DFT results

1. Ca5Pd2Au (I4/mcm): DFT-r2SCAN energy of formation -0.64 eV per atom
2. GdCd3 intermetallic (P63/mmc, #194): DFT-r2SCAN permittivity at 633 nm (ε1) -5.3, permittivity at 633 nm (ε2) 15
3. La6Pt2In intermetallic (C2/m, #12): DFT-r2SCAN states at the Fermi level per eV per atom of its element (La 5d) 0.86, states at the Fermi level per eV per atom of its element (La 4f) 0.11, states at the Fermi level per eV per atom of its element (Pt 5d) 0.13, states at the Fermi level per eV per atom of its element (In 5s) 0.017, states at the Fermi level per eV per atom of its element (In 5p) 0.48
4. Tl2CuI2F2 (P-1, #2): r2SCAN+U+rVV10 volume 25.7 Å³ per atom
5. V2Ir9Pt intermetallic (P4/mmm, #123): DFT-r2SCAN energy of formation -0.34 eV per atom
6. TlSrBr3 (thallium strontium bromide) (P21/m, #11): r2SCAN+rVV10 energy above hull 64 meV/atom, cohesive energy 3.53 eV/atom, density 4.87 g/cm³, formation energy with spin-orbit coupling -1.748 eV/atom
7. MnRuSn4 intermetallic (I4/mcm, #140), ruthenium-99 Mössbauer spectra: DFT-r2SCAN isomer shift against Ru metal (Ru) -0.58 mm/s, quadrupole coupling (Ru) -0.05 mm/s, field gradient Vzz (Ru) -0.65 ×10²¹ V/m², field gradient's asymmetry (Ru) 0.00
8. LaScHfIr2 (I-4m2): DFT-r2SCAN states at the Fermi level per eV per atom of its element (La 5d) 1.27, states at the Fermi level per eV per atom of its element (La 4f) 0.086, states at the Fermi level per eV per atom of its element (Sc 3d) 0.60, states at the Fermi level per eV per atom of its element (Hf 5d) 0.85, states at the Fermi level per eV per atom of its element (Ir 5d) 0.19
9. ZrPd6Pt (P4/mmm): DFT-r2SCAN (remark: metallic, and in good metals electrons carry most of the heat) bulk over shear modulus 3.01, longitudinal sound speed 4.75 km/s, transverse sound speed 2.28 km/s, mean sound speed 2.56 km/s, Debye temperature 305 K, minimum lattice thermal conductivity 0.83 W/(m K)
10. Li14MgSi4 (I-42d): DFT-r2SCAN electron density of states mass 0.92 m_e, effective density of conduction states at 300 K 2.2e+19 per cm³, distance to the next conduction band 0.00 eV, hole mass 1.0 m_e, hole density of states mass 1.6 m_e, effective density of valence states at 300 K 5.2e+19 per cm³
11. Ce3Pu2TaN6 (cerium plutonium tantalum nitride) (C2/m, #12): DFT-r2SCAN volume 14.5 Å³ per atom
12. C14H8Br6 (P-1, #2): r2SCAN+SOC valence spin splitting 0.00 meV, valence spin splitting coefficient α 0.00 eV Å, conduction spin splitting 0.00 meV, conduction spin splitting coefficient α 0.00 eV Å
13. SrRhGe (strontium rhodium germanide) (P4/nmm, #129): r2SCAN+rVV10 shear modulus 29.4 GPa, Young's modulus 69.5 GPa, Poisson ratio 0.18, density 5.93 g/cm³, hydrostatic bulk modulus 23.5 GPa, universal anisotropy index 3.8
14. Ca3Ni2Cu2P4 (calcium nickel copper phosphide) (P-3m1, #164): DFT-r2SCAN mean Bader basin volume (Ca) 13.1 Å³, mean Bader basin volume (Ni) 13.7 Å³, mean Bader basin volume (Cu) 15.7 Å³, mean Bader basin volume (P) 23.2 Å³
15. Ca2Pt4Si3Sb (P-4m2): DFT-r2SCAN states at Fermi level with spin-orbit coupling 0.40 per eV per atom
16. Cr5Fe intermetallic (Cmmm, #65): DFT-r2SCAN mean Bader charge (Cr) 0.12 e, mean Bader charge (Fe) -0.58 e